Q: What does DFT (r2SCAN) give for an O atom (bonded to 1 In, 1 Ga and 2 Zn; 2.64 Å from the defect) at an O vacancy holding two H (charge 0; as two H on metals; the missing O was bonded to 2 In, 1 Ga and 1 Zn; nearest metals In at 2.0 Å, Ga at 2.3 Å, In at 2.5 Å, Zn at 2.5 Å and Zn at 3.4 Å) in low-density a-InGaZnO₄ (ρ = 4.75 g/cm³) (remark: such values missed their lab check; a learned potential made the glass)?
A: The quadrupole coupling C_Q of ¹⁷O is -2.64 MHz and the field-gradient asymmetry η is 0.83.